First-principles data

Compound & Case & Theory & Remark & Formal-charge ionic polarization [μC/cm2] \\
\hline
perovskite PbTiO3 & (111) film at +2% biaxial strain, space group Cm, pseudocubic axes a ≤ b ≤ c & DFT (PBEsol) & not checked against measurements; the cell is polar, so this may be a frozen ferroelectric's response & 53.6 \\
Ga/V co-substituted anatase TiO$_{2}$ with 1 Ga and 1 V on the Ti sublattice per 16 f.u. & lowest-energy configuration found, zero stress, space group P1, axes of the ideal anatase cell with a ≤ b & r2SCAN+rVV10 & not checked against measurements; the cell is polar, so this may be a frozen ferroelectric's response; includes local shifts around the defects & 4.2 \\
In/Sb co-substituted anatase TiO$_{2}$ with 1 In and 1 Sb on the Ti sublattice per 16 f.u. & stress-free Pm cell, most stable ordering found, in the frame of the ideal anatase cell with a ≤ b & DFT-LDA & not checked against measurements; functionals disagree on whether it's polar; the cell is polar, so this may be a frozen ferroelectric's response; includes local shifts around the defects & 1.1 \\
Zn/F co-substituted rutile TiO$_{2}$ (1 Ti-site Zn and 2 O-site F per 16 f.u.) & lowest-energy configuration found, zero stress, space group C2/m, axes of the ideal rutile cell with a ≤ b & DFT-LDA & not checked against measurements; functionals disagree on whether it's polar; undoped rutile TiO2 comes out much too soft; includes local shifts around the defects & 0.0 \\